crystal & symmetry & measured & functional & result \\
\hline
zinc-blende ZnSe(100) surface & - & ZnSe (F-43m): surface energy 0.6 J/m² ((110) face, fracture energy, fracture experiments) & r²SCAN+rVV10 & surface energy γ 0.73 J m-2 \\
tetragonal Ir₂KB₂ & I4/mmm & - & r2SCAN meta-GGA & atomic volume 18.2 Å3/atom \\